First-principles data

Task: estimate the PBE+D3 result for BiSb (Pm-3m) (remark: doubtful: it includes the strain energy of another functional's geometry).
Answer: alloy formation energy referenced to the Im-3m phases of antimony and bismuth -2.842 meV per atom

Q: What does revPBE give for Bi3Sb (Fm-3m) (remark: doubtful: it includes the strain energy of another functional's geometry)?
A: The alloy formation energy referenced to the Im-3m phases of antimony and bismuth is 2.312 meV per atom.